DFT results

Formula & Case & Functional & Remark & Energy of the modified slab minus that of the bare slab, per pair of charges added to the faces [eV] \\
\hline
a free-standing (101) film of 8 cation layers cut from polar orthorhombic (Pca21) ZrO2 & polar axis c, with 1 × (O²⁻ added on the positive face and O²⁻ taken off on the negative face) per 37 Å² cell & r2SCAN on r2SCAN+rVV10 geometries & not checked against measurements; includes the effect of the field from its faces' net charge; the bare film is only metastable & -0.659 \\